Calculated properties

r²SCAN gives ScTiP [P4/nmm] a lattice constant a of 3.752 Å, a lattice constant c of 7.080 Å, a density of 4.124 g/cm³ and a mean distance to the nearest neighbour of 2.656 Å. GGA-PBEsol gives Mg2LiTlSe4 [Cm] a mean electron effective mass of 0.12 electron masses.